crystal & theory & remark & result \\
\hline
substitutional defect Y_W in an unsupported 2H-WS2 sheet one monolayer thick & r²SCAN+rVV10 & not checked against measurements & formation energy when neutral (from hcp Y and bcc W) 0.68 eV \\
Re_W in freestanding 1L WSe2 (2H phase, biaxial strain ε = −2%) & r²SCAN+rVV10 & not checked against measurements & formation energy when neutral (from hcp Re and bcc W) 1.56 eV \\
Al substituting for N in free-standing single-layer h-BN & r²SCAN+rVV10 & the same atoms are lower as another defect; depends on the cell's size; not checked against measurements & formation energy when neutral (from fcc Al and N2 gas) 9.36 eV \\
(Re_MoV_S) pair in suspended monolayer 2H-MoS2 & r²SCAN+rVV10 & a lower bound, as the guest's own compounds aren't counted; not checked against measurements & formation energy when neutral (Mo-rich, with Re from hcp Re) 2.66 eV; formation energy when neutral (S-rich, with Re from hcp Re) 1.27 eV \\
vanadium–vacancy pair, with V substituting for Mo and the vacancy on the Se sublattice, in free-standing single-layer 2H-MoSe2 & r²SCAN+rVV10 & a lower bound, as the guest's own compounds aren't counted; not checked against measurements & formation energy when neutral (Mo-rich, with V from bcc V) 1.76 eV; formation energy when neutral (Se-rich, with V from bcc V) 0.74 eV \\
Sn adatom on free-standing monolayer 2H-MoTe2 & r²SCAN+rVV10 & not checked against measurements & formation energy when neutral (from α-Sn) 2.26 eV \\
Bi on Ga's site in free-standing monolayer GaSe & rev-vdW-DF2 & a lower bound, as the guest's own compounds aren't counted; not checked against measurements & formation energy when neutral (Ga-rich, with Bi from solid Bi) 1.92 eV; formation energy when neutral (Se-rich, with Bi from solid Bi) 0.86 eV \\
CH on Se's site in free-standing monolayer 1T-PtSe2 & rev-vdW-DF2 & a lower bound, as the guest's own compounds aren't counted; not checked against measurements & formation energy when neutral (Pt-rich, with C from graphite and H from H2 gas) 2.50 eV; formation energy when neutral (Se-rich, with C from graphite and H from H2 gas) 2.94 eV \\
Re on Hf's site beside a vacancy of S in free-standing monolayer 1T-HfS2 & rev-vdW-DF2 & a lower bound, as the guest's own compounds aren't counted; not checked against measurements & formation energy when neutral (Hf-rich, with Re from hcp Re) 4.86 eV; formation energy when neutral (S-rich, with Re from hcp Re) 2.50 eV \\
Se-site S in free-standing 1T-HfSe2 single layer & rev-vdW-DF2 & a lower bound, as the guest's own compounds aren't counted; not checked against measurements & formation energy when neutral (Hf-rich, with S from α-S) -2.37 eV; formation energy when neutral (Se-rich, with S from α-S) -0.46 eV \\
freestanding 1T-SnS2 monolayer with one O adatom & r²SCAN+rVV10 & the same atoms are lower as another defect; not checked against measurements & formation energy when neutral (from O2 gas) -0.75 eV \\